[HSE06] Na2CuSnCl6 in R3: minimum optical phonon frequency ω_min at the Γ point (imaginary modes negative) = 68.90 1/cm
[HSE06] PdZn2 in P-3m1: minimum optical phonon frequency ω_min at the Γ point (imaginary modes negative) = 93.48 1/cm
[vdW-DF3-opt1] hexagonal CsMgCl3 in P63/mmc: minimum optical phonon frequency ω_min at the Γ point (imaginary modes negative) = 39.70 1/cm
[PBEsol] titanium(IV) oxide in Pna2_1, uniaxial [010] strain of +1%: minimum optical phonon frequency ω_min at the Γ point (imaginary modes negative) = 27.56 1/cm, one-third of the trace of the high-frequency dielectric tensor = 3.209, polarization-averaged long-wavelength refractive index = 1.791; vs measured: unstrained TiO2 (anatase, I41/amd): refractive index 2.55 (visible); unstrained TiO2 (rutile, P42/mnm): electronic permittivity 7.37 (weighted mean over directions)
[HSE06] full-Heusler FeCo2Ga, uniaxial [111] strain of +1.5%: minimum optical phonon frequency ω_min at the Γ point (imaginary modes negative) = 188.2 1/cm
[PBEsol] LaYGaIn in F-43m: minimum optical phonon frequency ω_min at the Γ point (imaginary modes negative) = 121.8 1/cm, electron-phonon coupling strength λ = 0.288, electron mean free path at 300 K = 8.405 nm
[HSE06] Y2Ni2Ga in Immm, +1.5% isotropic strain within the (001) plane: minimum optical phonon frequency ω_min at the Γ point (imaginary modes negative) = 118.1 1/cm
[r²SCAN+D3(BJ)-ATM] BaSrMgAs2 in Cmc2_1: minimum optical phonon frequency ω_min at the Γ point (imaginary modes negative) = 64.27 1/cm, one-third of the trace of the high-frequency dielectric tensor = 7.753, polarization-averaged long-wavelength refractive index = 2.784
[PET-MAD-S 1.6 (machine-learned potential)] ordered Sc0.5Al0.5N in P4/mmm: minimum optical phonon frequency ω_min at the Γ point (imaginary modes negative) = 171.3 1/cm
[HISS] W3Ni2 in C2/m: minimum optical phonon frequency ω_min at the Γ point (imaginary modes negative) = 98.54 1/cm
[HSE06] Rb4HFBr2 in P2/m: minimum optical phonon frequency ω_min at the Γ point (imaginary modes negative) = 38.31 1/cm
[r²SCAN] Ta2TiIr in Fm-3m: minimum optical phonon frequency ω_min at the Γ point (imaginary modes negative) = 150.4 1/cm